Simulation summary

LiZnN (space group F-43m) by G0W0@r2SCAN, before the exciton => computed QP gap Eg (G₀W₀, no e–h interaction) 2.00 eV
YH2Cl (space group P21/m) by G0W0@r2SCAN, before the exciton => computed QP gap Eg (G₀W₀, no e–h interaction) 5.04 eV
KVMoO6 (space group Pnma) by G0W0@r2SCAN, before the exciton => computed QP gap Eg (G₀W₀, no e–h interaction) 5.14 eV
Cl2HSc (space group P6_3/mmc, no. 194) by G0W0@r2SCAN, before the exciton => computed QP gap Eg (G₀W₀, no e–h interaction) 5.07 eV
H4K2O12S3 (space group Fdd2, no. 43) by G0W0@r2SCAN, before the exciton => computed QP gap Eg (G₀W₀, no e–h interaction) 9.56 eV
alpha-HO2Sc (space group Pnma, no. 62) by G0W0@r2SCAN, before the exciton => computed QP gap Eg (G₀W₀, no e–h interaction) 7.62 eV
SrO (space group Cm) by G0W0@r2SCAN, before the exciton => computed QP gap Eg (G₀W₀, no e–h interaction) 2.53 eV
Ba2OsH6 (space group Fm-3m) by G0W0@r2SCAN, before the exciton => computed QP gap Eg (G₀W₀, no e–h interaction) 3.49 eV
HKO4S (space group P2_12_12_1, no. 19) by G0W0@r2SCAN, before the exciton => computed QP gap Eg (G₀W₀, no e–h interaction) 9.75 eV
CaF4Zn (space group I4_1/a, no. 88) by G0W0@r2SCAN, before the exciton => computed QP gap Eg (G₀W₀, no e–h interaction) 9.81 eV
antifluorite Rb2S (space group Fm-3m, no. 225) by G0W0@r2SCAN, before the exciton => computed QP gap Eg (G₀W₀, no e–h interaction) 3.87 eV
scheelite-type MoO4Sr (space group I4_1/a, no. 88) by G0W0@r2SCAN, before the exciton => computed QP gap Eg (G₀W₀, no e–h interaction) 6.22 eV
zinc-blende CdS (space group F-43m) by G0W0@r2SCAN, before the exciton => computed QP gap Eg (G₀W₀, no e–h interaction) 2.36 eV
gamma-AlNaO2 by G0W0@r2SCAN, before the exciton => computed QP gap Eg (G₀W₀, no e–h interaction) 7.17 eV
NaLiS (space group Pnma) by G0W0@r2SCAN, before the exciton => computed QP gap Eg (G₀W₀, no e–h interaction) 5.54 eV
AlF3He (space group Pm-3m, no. 221) by G0W0@r2SCAN, before the exciton => computed QP gap Eg (G₀W₀, no e–h interaction) 14.83 eV
LiBO2 (space group Pna21) by G0W0@r2SCAN, before the exciton => computed QP gap Eg (G₀W₀, no e–h interaction) 11.59 eV
InLiSe4Zn2 (space group Pmn2_1, no. 31) by G0W0@r2SCAN, before the exciton => computed QP gap Eg (G₀W₀, no e–h interaction) 2.87 eV
Cl4MgN2Ti2 (space group C2/m, no. 12) by G0W0@r2SCAN, before the exciton => computed QP gap Eg (G₀W₀, no e–h interaction) 3.86 eV
antifluorite Na2Te by G0W0@r2SCAN, before the exciton => computed QP gap Eg (G₀W₀, no e–h interaction) 4.02 eV
CaF6Si (space group R-3, no. 148) by G0W0@r2SCAN, before the exciton => computed QP gap Eg (G₀W₀, no e–h interaction) 13.08 eV
BeF4KLi (space group P6_3, no. 173) by G0W0@r2SCAN, before the exciton => computed QP gap Eg (G₀W₀, no e–h interaction) 12.17 eV
Ag3VS4 (space group P-43m) by G0W0@r2SCAN, before the exciton => computed QP gap Eg (G₀W₀, no e–h interaction) 1.81 eV
BrCs2H (space group Pmma, no. 51) by G0W0@r2SCAN, before the exciton => computed QP gap Eg (G₀W₀, no e–h interaction) 5.52 eV
α-quartz SiO2 (space group P3121) by G0W0@r2SCAN, before the exciton => computed QP gap Eg (G₀W₀, no e–h interaction) 9.75 eV
Cs2Nb2S9Zn3 (space group P1, no. 1) by G0W0@r2SCAN, before the exciton => computed QP gap Eg (G₀W₀, no e–h interaction) 3.49 eV
HNaS (space group R3m, no. 160) by G0W0@r2SCAN, before the exciton => computed QP gap Eg (G₀W₀, no e–h interaction) 5.80 eV
cristobalite-type BPO4 (space group I-4) by G0W0@r2SCAN, before the exciton => computed QP gap Eg (G₀W₀, no e–h interaction) 11.26 eV
Cl6Li2Ti (space group R-3, no. 148) by G0W0@r2SCAN, before the exciton => computed QP gap Eg (G₀W₀, no e–h interaction) 4.42 eV
CsKS (space group P4/nmm) by G0W0@r2SCAN, before the exciton => computed QP gap Eg (G₀W₀, no e–h interaction) 4.19 eV
Al2BaH8 (space group R-3m, no. 166) by G0W0@r2SCAN, before the exciton => computed QP gap Eg (G₀W₀, no e–h interaction) 6.33 eV
calcite-type BGaO3 by G0W0@r2SCAN, before the exciton => computed QP gap Eg (G₀W₀, no e–h interaction) 7.26 eV